monoclinic HfO<sub>2</sub>, F-Lu pair (FO–LuHf), 3-coordinate O site, mean O–Hf bond length 2.08 Å, spin-only moments 0 μB (charge 0) and 1 μB (charge -1) by DD-r2SCAN (remark: depends on the cell's size; from an extrapolated curve; such values missed their lab check) => reorganisation energy λ for q = -1, starting at the q = 0 equilibrium geometry 0.90 eV, Huang–Rhys S of the final charge state -1 after a vertical transition at the geometry of charge state 0 23
AlN:B,La (8.33 and 8.33 cat%, respectively), layered hexagonal structure with the layers fixed flat, unstressed, disorder represented by a single Al<sub>40</sub>B<sub>4</sub>La<sub>4</sub>N<sub>48</sub> quasirandom cell by HSE06 on r2SCAN+rVV10 geometries (remark: this method missed its lab check) => theoretical bandgap (counting any defect levels) 3.3 eV
amorphous phase of In-Ga-Zn-O with 3:1:2 cation stoichiometry, O atom (neighbours In at 2.06 Å (which has 6 O), Zn at 2.12 Å (5 O), Zn at 2.17 Å (5 O), In at 2.19 Å (4 O); H at 2.17 Å; 2.17 Å from the defect) at an O vacancy with one H 2.3 Å away (charge -1; as H on metal; the missing O was bonded to 3 In and 1 Ga; the metals nearest to the vacant site are Ga at 1.8 Å, In at 2.1 Å, In at 2.3 Å, In at 2.7 Å and Zn at 3.0 Å) by LAK ΔSCF on r2SCAN geometries (remark: not checked against measurements; a learned potential made the glass; the structure isn't a minimum in HSE06; it may ionize in a larger cell; metals trap two of the electrons, and in HSE06 such forms are almost never as stable as charge +1; without the cell's charged background, about 0.2 eV higher per unit of positive charge) => O 1s chemical shift in binding energy, referenced to the average of all O sites in the defect-free film -1.03 eV
bilayer of α-In2Se3-type Al2Te3 (fourfold side down) in AbBcA CbBaC stacking, anion positions in capital letters, lowest atomic plane first by DFT (LDA) (remark: not checked against measurements; rough, as the gap is nearly or fully closed) => energy relative to AbBcA BaAcB stacking 0.24 meV per unit cell, perpendicular distance between facing atomic planes of neighbouring layers 3.295 Å, Δφ (electrostatic potential in vacuum, above minus below) -2048.1 mV, ω<sub>shear</sub> (rigid layers) 13.0 cm⁻¹, layer-breathing phonon frequency with the layers treated as rigid 21.6 cm⁻¹
hydroxylated α-Al2O3(0001), with 5.1 terminal OH and 5.1 bridging OH per nm², N atom (in C4H13N2Si; bonded to 2 C and Si; accepting an H bond from O) of the adsorbed product of the step O-H* + SiH(NMe2)3 → O-SiH(NMe2)2* + HNMe2, coverage 0.73 per nm² by r2SCAN on r2SCAN+rVV10 geometries (remark: the product may have lower forms) => ground-state partial charge on N from Bader analysis -1.49 e, Bader atomic charge q(N) in the core-hole final state, hole charge counted -1.32 e, Bader electrons gained by the adsorbate upon core-hole creation (overestimates the charge transfer) 0.16
NbAl<sub>3</sub> (I4/mmm), Re substitutional on Nb (ReNb) by RPBE on r2SCAN geometries (remark: not checked against measurements) => solution energy of Re relative to bulk Re and bulk Nb 1.24 eV
4-atom antimony cluster on the (0001) surface of cobalt, lowest-energy 2D structure, lying flat by RPBE => shortest Sb-Sb internuclear distance in the cluster 3.07 Å, shortest bond length to surface Co 2.54 Å, cluster net charge from Bader analysis 0.22 e, cluster net spin magnetic moment from Hirshfeld analysis 0.2 μ_B, E<sub>adh</sub>, frozen free-cluster reference (positive = bound) 7.71 eV
zinc-blende ZnSe (F-43m), vacancy on Zn's site, charge -2 by HSE06 (partly with r2SCAN force constants) + T-matrix (remark: not checked against measurements; the defect's scattering is probably a little low; a charged defect's resonance can depend on the cell's size; a lower structure may have been missed; this charge state may not be the stable one) => minimum resonant phonon-scattering frequency, sharp or broad, from the phase shifts δ(ω) 2.9 THz
gaseous SiCl3(OSiMe3), name: trichloro(trimethylsiloxy)silane by CCSD(T)//ωB97X-D3(BJ) (remark: not checked against measurements) => vertical ionization energy 10.81 eV, adiabatic ionization energy 9.70 eV, adiabatic electron affinity E<sub>ea</sub> 0.27 eV, negative-ion vertical detachment energy 2.59 eV
amorphous In-Zn-O with In:Zn = 1:3, O atom (bonded to 4 Zn; 2.96 Å from the defect) at an O vacancy with one H 3.4 Å away (charge -1; as H on metal; the missing O was bonded to 4 Zn; the metals nearest to the vacant site are In at 1.8 Å, Zn at 1.9 Å, Zn at 1.9 Å, Zn at 2.7 Å and Zn at 3.1 Å) by HSE06 on r2SCAN geometries (remark: such values missed their lab check; a learned potential made the glass; it may ionize in a larger cell; metals trap two of the electrons, and in HSE06 such forms are almost never as stable as charge +1) => ¹⁷O C_Q 1.87 MHz
TiSi2 (Cmcm), free-standing 4.96 nm thick (010) film, 36 atomic layers, both faces Si-terminated and cut 1.99 Å above the next Ti layer by DFT-r2SCAN (remark: not checked against measurements) => energy per atom relative to the bulk crystal at 0 K (excess atoms referenced to diamond-structure Si) 0.069 eV per atom, excess energy per unit nominal surface area at 0 K with diamond-structure silicon as the reference for surplus atoms 1.92 J m⁻²
amorphous In-Ga-O with In:Ga = 1:2, O atom (neighbours Ga at 1.85 Å (which has 5 O), Ga at 1.94 Å (5 O), In at 2.14 Å (6 O)), non-defective cell, melt-quench realization 3, spectrum broadened by 1 eV, photon energies calibrated using the experimental ZnO peak by r2SCAN with a full core hole (remark: such values missed their lab check; a learned potential made the glass) => X-ray absorption onset E<sub>onset</sub> at the O K edge (0.25 Mb criterion) 532.01 eV, spectral centroid E<sub>c</sub> of the oxygen K-edge absorption in the range 528 to 548 eV 538.89 eV, oxygen K-edge absorption peak energy (1st of 3 peaks) 533.6 eV, absorption peak position E<sub>peak</sub> at the O K edge (peak 2 of 3) 539.5 eV, E<sub>peak</sub> (O K-edge absorption, peak 3 of 3) 543.6 eV
O interstitial defect in the vicinity of the orthorhombic Hf<sub>0.5</sub>Zr<sub>0.5</sub>O<sub>2</sub>(100)/a-SiO<sub>2</sub> interface, site in a-SiO<sub>2</sub> at 4.8 Å from interface no. 1, coordinated by 2 Si in the 0 state and by 2 Si in the -2 state by DFT-HSE06 (remark: one site in one model; shallow levels aren't counted; the defect moves or rebonds away from this site; its depth differs with its charge) => q<sub>stable</sub> at E<sub>F</sub> = E<sub>VBM</sub> of orthorhombic Hf<sub>0.5</sub>Zr<sub>0.5</sub>O<sub>2</sub> 0.00 e, q<sub>stable</sub> at E<sub>F</sub> = E<sub>CBM</sub> of orthorhombic Hf<sub>0.5</sub>Zr<sub>0.5</sub>O<sub>2</sub> -2 e
SiH<sub>2</sub>Cl<sub>2</sub>* → SiH<sub>2</sub>Cl* + Cl* elementary reaction on Si-terminated MnP-type RhSi ((011) facet, axes b < a < c) with an F precoverage of 10.1 per nm², supercell area of 1.58 nm² by r2SCAN+rVV10//rev-vdW-DF2 (remark: the same calculation in rev-vdW-DF2 missed its lab check on clean surfaces' barriers; the layer has a lower arrangement that the search missed; the surface itself rearranges; counts from the reactant's rearranged layer; the top may be too high, as its layer is in a higher form than the reactant's; may include a further rebuilding of the surface; any barrier to entering the layer is left out; only an estimate, as no saddle converged) => apparent activation energy relative to the gas-phase reactant -0.24 eV
amorphous phase of In-Ga-Zn-O with 2:3:1 cation stoichiometry, O atom (bonded to 3 Ga; 2.80 Å from the defect) at an O vacancy with one H 2.9 Å away (charge -1; as H on metal; the missing O was bonded to 1 In and 2 Ga; the metals nearest to the vacant site are Ga at 1.4 Å, Ga at 1.6 Å, In at 2.2 Å, Ga at 2.8 Å and Ga at 3.5 Å) by DFT-r2SCAN (remark: not checked against measurements; a learned potential made the glass; metals trap two of the electrons, and in HSE06 such forms are almost never as stable as charge +1; without the cell's charged background, about 0.2 eV higher per unit of positive charge; with the core hole its sign may differ) => O 1s binding energy shift in the initial-state approximation, relative to the O mean in the pristine film 0.24 eV, O 1s BE shift (initial state only, same atom, defective minus pristine) -0.05 eV
AlN(10-10) with 1 ML of NH<sub>2</sub> on Al and 1 ML of H on N (1 ML = one per top-layer atom of that element), C atom (in C5H7O2, which has no bond to the surface; bonded to 3 H and C; one of 2 alike) of reacted acetylacetone (enol) (split into C5H7O2 (with no bond to the surface) and H (on N)), adsorption density 1.08 nm⁻² by r2SCAN on r2SCAN+rVV10 geometries (remark: other products may be lower) => ground-state partial charge on C from Bader analysis -0.01 e, Bader atomic charge q(C) in the core-hole final state, hole charge counted -1.12 e, Bader electrons gained by the adsorbate upon core-hole creation (overestimates the charge transfer) 0.09, spread of the C 1s initial-state shifts across like atoms (highest minus lowest) 0.08 eV